At the CCSD(T)//ωB97X-D3(BJ) level, the dissociation of gaseous Si₂H₅Cl into SiH₂Cl and SiH₃ (parent molecule: chlorodisilane) (remark: not checked against measurements) shows a bond dissociation energy at 0 K of 3.24 eV.